Calculated properties

At the DFT-r2SCAN level, LuCuSn in P63mc shows an unsigned quadrupole coupling constant (QCC) of Cu of 1.51 MHz, a Cu NQR frequency ν_NQR (highest line) of 0.754 MHz, a principal component of the electric field gradient at the tin site of 6.54 ×10²¹ V/m² and an EFG asymmetry (Sn) of 0.00.
At the DFT-r2SCAN level, Mg2Cu2In in P4/mbm shows a real part of the relative permittivity at 633 nm of -31 and an imaginary part of the relative permittivity at 633 nm of 18.
According to r2SCAN+rVV10, RbLiYI5 in C2/c has an average QTAIM charge of Rb of 0.85 e, an average QTAIM charge of Li of 0.89 e, an average QTAIM charge of Y of 1.99 e and an average QTAIM charge of I of -0.75 e.
According to r2SCAN+rVV10, UCdBi2 in P4/mmm has an imaginary part of the interband dielectric function at 0.5 eV of 105, an imaginary part of the interband dielectric function at 0.75 eV of 83, an imaginary part of the interband dielectric function at 1 eV of 57, an imaginary part of the interband dielectric function at 1.25 eV of 30, an imaginary part of the interband dielectric function at 1.5 eV of 20 and an imaginary part of the interband dielectric function at 2 eV of 16.
At the DFT-HSE06 level, K5TcO6 in C2/m shows a calculated band gap of 2.9 eV.
According to r2SCAN shifted to the HSE06 gap, Tl3BeF5 in I4/mcm has a long-wavelength limit of the optical refractive index n_∞ of 1.87, an ε_inf of 3.49, an index of refraction at 589 nm of 1.92, a Δn (long-wavelength limit) of 0.016, an optical birefringence at 589 nm of 0.019 and an Abbe number of 26.
At the DFT-r2SCAN level, ZrNb2Sn in Cmcm shows a ħω_p of 4.08 eV, a r.m.s. Fermi speed of 4.02 ×10⁵ m/s, an interconnect figure of merit ρλ of 13.2 ×10⁻¹⁶ Ω m², a smallest principal plasma frequency of 2.50 eV, a maximum plasma frequency of 4.98 eV and a resistivity scaling figure of merit ρλ for the best axis of 9.10 ×10⁻¹⁶ Ω m².
At the DFT-HSE06 level, BaZnNiF7 in P21/c shows a calculated band gap of 2.9 eV.
At the DFT-HSE06 level, Na2WF7 in C2/c shows a maximum absolute local magnetic moment on W (atomic-sphere integration) of 0.47 μB.
At the DFT-r2SCAN level, YPtAl3 in I4mm shows an enthalpy of formation of -0.9 eV atom⁻¹.
At the r2SCAN+rVV10 level, C6H16N2O10Te2V2 in P-1 shows an average volume of nitrogen atoms by Bader partitioning of 10.8 Å3, an average volume of hydrogen atoms by Bader partitioning of 5.1 Å3, an average volume of vanadium atoms by Bader partitioning of 7.7 Å3, an average volume of carbon atoms by Bader partitioning of 8.2 Å3, an average volume of oxygen atoms by Bader partitioning of 16.8 Å3 and an average volume of tellurium atoms by Bader partitioning of 17.6 Å3.
According to DFT-r2SCAN, Y3RhPt2Zn3 in P-62m has a ħω_p of 3.56 eV, a r.m.s. Fermi speed of 4.00 ×10⁵ m/s, an interconnect figure of merit ρλ of 17.1 ×10⁻¹⁶ Ω m², a smallest principal plasma frequency of 3.24 eV, a maximum plasma frequency of 4.13 eV and a resistivity scaling figure of merit ρλ for the best axis of 11.4 ×10⁻¹⁶ Ω m².
According to DFT-r2SCAN, Ti12CuAl3 in P4/mmm has a Ti 3d orbital occupancy per atom of 3.0, a centroid of the occupied Ti 3d PDOS (E_F = 0) of -1.25 eV, a Cu 3d orbital occupancy per atom of 9.6, a centroid of the occupied Cu 3d PDOS (E_F = 0) of -3.18 eV, an Al 3p orbital occupancy per atom of 2.7 and a centroid of the occupied Al 3p PDOS (E_F = 0) of -2.46 eV.
According to r2SCAN+rVV10, ordered Sr3SbAs0.5P0.5 in P21/c has an unsigned quadrupole coupling constant (QCC) of As of 34.8 MHz, an As NQR frequency ν_NQR (highest line) of 19.2 MHz, a principal component of the electric field gradient at the phosphorus site of 1.79 ×10²¹ V/m² and an EFG asymmetry (P) of 0.85.
At the DFT-r2SCAN level, VMn2Ni9 in P4/mmm shows a distance between nearest nickel atoms of 2.47 Å, a nearest-neighbour V–Ni distance of 2.47 Å and a nearest-neighbour Mn–Ni distance of 2.50 Å.
According to r2SCAN shifted to the HSE06 gap, RbCa2NpO6 in R3 has a direct absorption edge (α = 1 μm⁻¹) of 3.37 eV, a calculated excess of the optical onset over the energy gap of 0.07 eV, a direct absorption edge (α = 10 μm⁻¹) of 4.30 eV, a direct optical absorption coefficient α at λ = 589 nm of 0.00 per μm and a maximum theoretical PV efficiency for a 0.5-micrometer-thick absorber (direct absorption only) of 1.6 %.